Calculations on CaHoNi2As2 (#194) with r2SCAN yield a shear modulus of elasticity of 48 GPa and an elastic modulus of 124 GPa.
Calculations on CrMnB3 (#63) with PBEsol yield a shear modulus of elasticity of 203 GPa and an elastic modulus of 499 GPa.
With r2SCAN, we obtain for Ca2Mg(CO3)3 (#159) a shear modulus of elasticity of 31 GPa and an elastic modulus of 84 GPa.
With r2SCAN+rVV10, we obtain for CaPt2In7 (I4/mmm) a shear modulus of elasticity of 35 GPa and an elastic modulus of 91 GPa.
Calculations on MgCdSe2 (#31) with r2SCAN+rVV10 yield a shear modulus of elasticity of 16 GPa and an elastic modulus of 43 GPa.
With r2SCAN, we obtain for Y3Ni2Ga7 (#65) a shear modulus of elasticity of 55 GPa and an elastic modulus of 139 GPa.
Calculations on Y3Cu4Ge4 (Immm) with r2SCAN yield a shear modulus of elasticity of 74 GPa and an elastic modulus of 180 GPa.
Calculations on W2TeS3 (#156) with r2SCAN+rVV10 yield a shear modulus of elasticity of 41 GPa and an elastic modulus of 100 GPa.
Calculations on PtAu2 (#164) with r2SCAN yield a shear modulus of elasticity of 36 GPa and an elastic modulus of 103 GPa.
Calculations on Ti3V (Fm-3m) with r2SCAN yield a shear modulus of elasticity of 38 GPa and an elastic modulus of 102 GPa.
With r2SCAN, we obtain for Nd3CoP2 (Pnma) a shear modulus of elasticity of 46 GPa and an elastic modulus of 117 GPa.
Calculations on C4N4S3 (#11) with r2SCAN+rVV10 yield a shear modulus of elasticity of 9 GPa and an elastic modulus of 22 GPa.